Compound	Space group	Case	experimental value	Theory	Remark	Result
scandium pyrogermanate (Sc2Ge2O7)	P21/c	(0 1 0) facet	-	r2SCAN	-	E_surf 1.02 J/m^2
Cu2ZnSiTeSe3	Cm	-	-	r2SCAN	-	net spin moment 0.00 μB/atom
KCuZrSe3	Cmcm	-	-	a learned potential, harmonic, on a structure that the potential relaxed and DFT didn't	-	frequency of the softest zone-centre optic mode with a machine-learning interatomic potential (negative when imaginary) 33 cm⁻¹; ω_max(Γ) (MLIP, no LO-TO splitting) 243 cm⁻¹; phonon ω_min over cell-doubling q (ML potential, < 0 if imaginary) 17 cm⁻¹; most negative phonon frequency (MLIP, 0 if no imaginary modes) 0 cm⁻¹; MLIP maximum phonon frequency 258 cm⁻¹; mean phonon frequency ⟨ω⟩ (MLIP) 139 cm⁻¹
CuMg2GaSe4	I-42m	-	-	r²SCAN's bands fitted to HSE06's (with spin-orbit coupling)	-	HSE06+SOC band gap of the bands used 2.17 eV
magnesium orthotellurate (Mg3TeO6)	R-3	-	-	r2SCAN	-	mean atomic volume 10.9 Å³/atom
AgReF6	P42/mcm	-	-	r2SCAN	the magnetic order is undecided	net spin moment 0.00 μB/atom
Tm3Fe2Ge3	Cmcm	gap: HSE06, wavelength: 365, period: 100, width: 30, height: 150	-	PBEsol, with independent particles	-	film refractive index at 365 nm 2.47; film k at 365 nm 2.22
Zr2BS MAX phase	-	-	-	anisotropic Eliashberg theory in r²SCAN	-	superconducting transition temperature from anisotropic Eliashberg theory in r2SCAN, including any correction for spin-orbit coupling 0.4 K
ZnSnAsP	I212121	-	-	r2SCAN	-	direction-averaged CLTE at 300 K (full QHA with r2SCAN) 6.7 10⁻⁶/K; percentage of the positive CTE contribution offset by negative-Grüneisen modes at 300 K (r2SCAN) 10 %
Ti4Al2CO	P-3m1	-	-	HSE06	-	computed band gap 0.00 eV
CuNiV4O12	P-1	-	-	r²SCAN+U, with HSE06's ε∞	-	highest Γ-point phonon frequency including LO–TO splitting 998 cm⁻¹; static birefringence Δn(0) 1.38
La2Pd4GaGe3 (1 0 2)	P-4m2	-	-	r2SCAN	-	E_surf 1.19 J/m^2
Bi2OSe2	P4/nmm	-	-	G0W0 with spin-orbit coupling	-	computed band gap 0.66 eV
praseodymium disilicide (PrSi2)	I41/amd	-	-	r2SCAN	-	bulk elastic modulus 84 GPa
Cu2MgSiSe4	Pmn21	-	density 4.676 g/cm³ (orthorhombic, single crystal, calculated from X-ray cell)	r²SCAN+rVV10	-	calculated density 4.74 g/cm^3; formation energy with respect to competing phases 22 meV/atom; cohesive energy E_c 3.84 eV per atom
TaNb3Ga2C2	P3m1	-	-	r²SCAN, for the best-conducting or the mean polarisation	above a zero of ε1 at 1.61 eV that is too damped to count	ħω_p of the lowest plasmon (most conductive polarisation or polarisation average) 21.00 eV
α-tungsten carbide	-	-	-	r2SCAN	-	net spin moment 0.00 μB/atom
AsSeS	C2/m	-	-	r²SCAN+rVV10	-	bulk elastic modulus 30 GPa
Ag2BeSiTe4	I-4	temperature: 600, bands: hse06, doping: 19	-	r²SCAN's bands fitted to HSE06's (with spin-orbit coupling)	-	E_g used (HSE06+SOC, < 0 for band overlap) 1.53 eV
MgIr2	Cmcm	-	-	r²SCAN+rVV10	-	calculated density 15.55 g/cm^3; formation energy with respect to competing phases 190 meV/atom; cohesive energy E_c 5.77 eV per atom; density of states at the Fermi level 0.95 per eV per atom
Ba2MnSe3	Pnma	-	-	r²SCAN+rVV10	-	heat of formation -1.94 eV per atom
scandium chromite (ScCrO3)	Pnma	temperature: 300	-	HSE06	-	relative weight of the four-phonon channel in the scattering of phonons that carry heat, from HSE06-based Boltzmann transport at 300 K 16.5 %; cutoff MFP giving half of the total lattice thermal conductivity at 300 K by the BTE with the HSE06 hybrid functional 19.0 nm
CsHoZnTe3	Cmcm	temperature: 300, mass of: Cs, mass: 39.0	-	Boltzmann equation in r²SCAN, with Cs's mass set to 39	-	relative coherence contribution to the lattice thermal conductivity at 300 K (BTE, r2SCAN, one element's mass changed) 6.60 %; 4-phonon to total scattering rate ratio τ_4ph⁻¹/τ_tot⁻¹ for heat-carrying modes with one element's mass rescaled (phonon BTE, r2SCAN, 300 K) 10.9 %; phonon mean free path at 50% cumulative lattice thermal conductivity at 300 K (BTE, r2SCAN, one element's mass changed) 16.9 nm; a-axis lattice thermal conductivity κ_lat at 300 K with mass substitution on one element (r2SCAN, phonon BTE) 1.97 W/(m·K); r2SCAN lattice thermal conductivity κ_lat in the b direction at 300 K from the Boltzmann transport equation with one element's mass altered 0.36 W/(m·K); c-axis lattice thermal conductivity at 300 K from the Boltzmann transport equation in r2SCAN with the atomic mass of one element altered 1.40 W/(m·K)
NaInS2 (1 0 2)	I-42d	-	-	r²SCAN+rVV10	-	E_surf 0.63 J/m^2
Zn3BeS4	I-42m	-	-	HSE06	-	computed band gap 4.01 eV
LaIr2As2	P4/nmm	-	-	rev-vdW-DF2	-	calculated density 11.95 g/cm^3; formation energy with respect to competing phases -8 meV/atom; density of states at the Fermi level 0.58 per eV per atom
Hf2ZrN (20-23)	P63/mmc	-	-	r2SCAN	-	E_surf 1.97 J/m^2
Ba3ZnGa	Cmcm	-	-	r²SCAN+rVV10	-	net spin moment 0.00 μB/atom
LiSc3O4	Pm-3m	-	-	r2SCAN	-	net spin moment 0.00 μB/atom
Mg2CdTeSe2	Cmc21	-	-	B3LYP	-	net spin moment 0.00 μB/atom
Sc3Ti5N8	R-3m	-	-	r2SCAN	-	r2SCAN resistivity of a square wire of width 8 nm at 300 K, including any spin-orbit correction 37.6 μΩ cm; Drude relaxation time at 300 K (r2SCAN, with any spin-orbit correction) 7.2 fs; phonon-limited resistivity at 77 K from the Ziman formula (r2SCAN, including any spin-orbit correction) 1.93 μΩ cm; plasma energy ħω_p calculated with r2SCAN, including any SOC shift 5.26 eV; d ln ρ_e-ph/dT at T = 300 K (r2SCAN, SOC-corrected where applicable) 0.450 % per K; maximum-to-minimum directional resistivity ratio from r2SCAN with any spin-orbit coupling correction 1.05
Ba3SrY8Cu4O20	Pm	-	-	r²SCAN+U	-	net spin moment 0.00 μB/atom